Computed values

Formula  Symmetry  Case  Theory  Remark  Result  experiment
wet-etch acid hydrolysis of the Si-C bond of SiF3-CH2Cl by H3O⁺ in water (cluster model of a low-κ film as made or after plasma)  -  associative pathway, 3 additional explicit waters, etchant concentration 1 mol/L  ωB97M-V/SMD//B3LYP-D4  this method missed its lab check; probably too high, as the hydronium must stay beside the bond  Gibbs energy barrier at 25 °C (largest rise from the reactants or any minimum reached first) 179.8 kJ/mol; log10 of the Eyring rate per bond in s⁻¹ (25 °C, 1 mol/L of etchant) -18.7; log10 of the second-order Eyring rate constant per bond in L mol⁻¹ s⁻¹ (25 °C, dilute limit) -18.7  -
Si(100)-(2×1), with one NH2 and one H on each dimer, and every NH2 on the same side of the row  -  band of the Hf-N stretch of NH bonded to Hf and Si (one mode per cell) at the reacting site after the step N-H* + HfCl4 → N-HfCl3* + HCl, 1.2 nm² cell  r2SCAN+rVV10  not checked against measurements; the product may have lower forms  infrared intensity (per cell, field normal to the surface) 0.0 km/mol  -
amorphous ternary oxide containing indium and zinc in a mole ratio of 2 to 1  -  In atom (bonded to 5 O; to 6 O without the defect; 2.63 Å from the defect) at an O vacancy holding two H (charge 0; as two H on metals; the missing O was bonded to 4 In; nearest metals In at 1.9 Å, In at 2.1 Å, In at 2.4 Å, In at 2.6 Å and In at 3.4 Å)  HSE06 on r2SCAN geometries  such values missed their lab check, which had only other elements; a learned potential made the glass; the sign means little, as η is near 1  quadrupole coupling C_Q of ¹¹⁵In 209 MHz  -
tetragonal indium aluminum phosphide (InAlP2)  P-4m2, No. 115  Se substituting for P (SeP)  HSE06 + a hydrogenic model with r2SCAN's band mass  this method missed its lab check  transition level above valence band (+1/0) 2.22 eV; transition level below conduction band (+1/0) 0.05 eV  Al0.5In0.5P (alloy, F-43m): defect level below the conduction band 72 meV (for Se, donor)
Ni(iPr-amd)2* → Ni(CH3CH(CH3)NC(CH3)NC(CH3)CH3)(iPr-amd)* + H* on Al/Ni-terminated NiAl(110) in the presence of 3.0 preadsorbed C2H5 per nm²  -  1.64 nm² cell, iPr-amd: N,N'-diisopropylacetamidinate  RPBE//rev-vdW-DF2  -  energy of the transition state relative to the gas-phase reactant 3.01 eV  -
monoclinic gallium sesquioxide  -  Ca-Li pair (CaGa–LiGa), charge 0, spin 1/2, on the Ga site with 4 O at a mean 1.84 Å and the Ga site with 6 O at a mean 2.00 Å, about C1 symmetry, nucleus: O with 3 Ga at 1.84 to 1.94 Å, 2.57 Å from the atom with the most spin  r2SCAN on HSE06 geometries  in a test radical the isotropic part was over 25% off the all-electron value  isotropic ¹⁷O hyperfine coupling a -4.94 MHz; axial ¹⁷O hyperfine coupling b (A∥ = a + 2b) -3.03 MHz  -
the reaction CH3CH2OH* → CH3CH2O* + H* on Ir(111) precovered with 7.8 Cl per nm²  -  1.03 nm² cell  harmonic transition-state theory on r2SCAN+rVV10//rev-vdW-DF2  the same calculation in rev-vdW-DF2 missed its lab check on clean surfaces' barriers; the layer rearranges into a higher form than its reference, and a lower one may exist; the search may have missed a lower arrangement of the layer  log10 of the forward rate constant in s⁻¹ (200 °C) -2.0; log10 of the forward rate constant in s⁻¹ (300 °C) 0.6; log10 of the forward rate constant in s⁻¹ (400 °C) 2.4; log10 of the backward rate constant in s⁻¹ (300 °C, per site at unit coverages) 9.6; log10 of the reaction probability per collision from the gas (300 °C, if the layer doesn't block it) -9.1  -
Ge(100)-(2×1), with one I on each dimer atom  -  etch step (*Ge)2(*GeI)GeI + HI(g) → (*Ge)2GeI2 + *GeHI (HI breaking the Ge-Ge dimer bond), 1.28 nm² cell  r2SCAN+rVV10  its k-points omit Γ, so the gap may be too wide  highest occupied level of the slab (before the step, relative to vacuum) -5.55 eV; lowest unoccupied level of the slab (before the step, relative to vacuum) -4.42 eV  -
hydroxylated h-La2O3(0001) (10.0 OH nm⁻²)  -  band of the O-H stretch of hydrogen-bonded OH bonded to two La (one mode per cell) at the reacting site before the step O-H* + HfCl4 → O-HfCl3* + HCl, slab model with a cell area of 1.2 nm²  rev-vdW-DF2  one of several forms of this termination  mean length of the stretching bonds 0.980 Å  -
PtAl2  Fm-3m  Co on Pt's site, rich limits set by the pure elements or spontaneous vacancies, ignoring other compounds  PBEsol on r2SCAN geometries  not checked against measurements  solution energy (Pt-rich, Co from bulk Co) 1.85 eV; solution energy (Al-rich, Co from bulk Co) -0.75 eV  -
Ru  P63/mmc  randomly placed Pd atoms on Ru sites, 12.0 per 100 lattice sites  LDA on PBEsol geometries  -  density of states at the Fermi level 0.84 states/(eV atom)  -
reaction ZrCp2Cl2* → ZrCp2Cl* + Cl* on Al-terminated D023-ZrAl3(110)  -  -  r2SCAN+rVV10//rev-vdW-DF2  the same calculation in rev-vdW-DF2 missed its lab check; the barrier may be too low, as DFT didn't follow the whole path  activation barrier from the adsorbed reactant 0.43 eV; energy of the transition state relative to the gas-phase reactant -0.61 eV  -
hexagonal hafnium metal (Hf)  P6_3/mmc, No. 194  B bound to a monovacancy, B coordinated by 6 Hf, vacancy formation energy included, B from B2H6 releasing H2  RPBE on rescaled r2SCAN geometries  not checked against measurements; a site further from the vacancy may bind it more  solution energy (without zero-point energy) 1.84 eV; solution energy (with zero-point energy from r2SCAN) 1.52 eV  -
the transition state in the aqueous cleavage of the Si-F bond of Si(SiH3)3-F (a cluster model of silicon after a halogen's etch) by water  -  no further explicit waters, etchant at 1 mol/L, direct path with no adduct; at this point: Si-O forms, Si-F breaks and H transfer  ωB97M-V/SMD//B3LYP-D4  -  Si-F Wiberg bond order (bond to the leaving group) 0.18; intrinsic atomic orbital charge on the central Si 0.52 e; intrinsic atomic orbital charge on the leaving F -0.73 e; Si-O Wiberg bond order (forming bond) 0.51  -
low-cristobalite SiO2(101) (single-silanol coverage: 4.9 nm⁻²)  -  band of the bend of OH bonded to Si (mixed with the Si-O stretch of OH bonded to Si; motion of the slab's own bonds; the lower in wavenumber of 2 such; one mode per cell) at the reacting site before the step O-SiMe3* + AlMe3 → O-AlMe2* + SiMe4 (earlier: SiMe3(NMe2) binds at O-H and loses NMe2 as HNMe2), slab model with a cell area of 1.6 nm²  DFT-PBEsol  not checked against measurements; rough, from few k-points  infrared intensity (per cell, summed over both in-plane directions) 44 km/mol  -
Hf0.5Zr0.5O2 + 12.5 at.% Sc + 6.25 at.% Mo (cation basis), orthorhombic Pbca, antipolar  -  cell and ions relaxed to zero stress, single Hf13Zr13Sc4Mo2O64 SQS cell  DFT (LDA)  not checked against measurements  energy relative to the polar Pca21 phase -8.0 meV per formula unit  -